First-principles data

crystal; symmetry; method; minimum first-shell coordination distance d_min of Zr [Å]; longest center-to-vertex distance in the Zr coordination polyhedron [Å]
monoclinic MoNb2ZrN4; Cm; DFT (r2SCAN); 2.260; 2.316